| formula | symmetry | case | method | remark | result |
|---|---|---|---|---|---|
| the aqueous equilibrium [Cd(C3H4N2)(H2O)5]²⁺ + C3H4N2 ⇌ [Cd(C3H4N2)2(H2O)4]²⁺ + H2O | - | ligand, in any protonation state: imidazole | ωB97M-V/C-PCM//B3LYP-D4 with no outer waters | the same calculation in ωB97M-V/SMD missed its lab check | base-10 logarithm of the binding constant K at 25 °C 5.3 |
| amorphous In-Ga-Zn oxide (In:Ga:Zn = 1:1:4) | - | O atom (neighbours Zn at 1.99 Å (which has 4 O), Zn at 2.07 Å (3 O), In at 2.11 Å (5 O), In at 2.22 Å (6 O); 3.22 Å from the defect) at an O vacancy (charge 0; the missing O was bonded to 4 Zn; nearest metals Zn at 1.6 Å, Zn at 1.7 Å, Zn at 1.8 Å, Zn at 1.8 Å and Ga at 3.5 Å) | r2SCAN ΔSCF | not checked against measurements; a learned potential made the glass | O 1s core-level binding energy shift relative to the O average in the defect-free film 0.05 eV |
| V | Im-3m | in tension along [111], other stresses relaxed | r2SCAN meta-GGA | - | separation of the neighboring vanadium atoms pulled apart most under tensile loading to 0% strain 2.583 angstrom; separation of the neighboring vanadium atoms pulled apart most under tensile loading to 1% strain 2.609 angstrom; separation of the neighboring vanadium atoms pulled apart most under tensile loading to 2.5% strain 2.647 angstrom; separation of the neighboring vanadium atoms pulled apart most under tensile loading to 5% strain 2.712 angstrom; separation of the neighboring vanadium atoms pulled apart most under tensile loading to 5.6% strain 2.728 angstrom; separation of the neighboring vanadium atoms pulled apart most under tensile loading to 6.2% strain 2.744 angstrom |
| IGZO (InGaZnO4) | P2/m, monoclinic | aluminum-on-gallium substitution next to a gallium monovacancy, ordered-cation model, N↑ − N↓ equivalent to 1 μB at q = 0 and 0 μB at q = -1 | HISS + one-dimensional multiphonon theory with HSE06 coupling | one charge is never the lowest (negative U); from an extrapolated curve; other routes probably dominate; such values missed their lab check badly, and real capture can be far faster | hole capture cross section by direct multiphonon emission at room temperature for the defect in charge state -1 1.4e-16 cm² |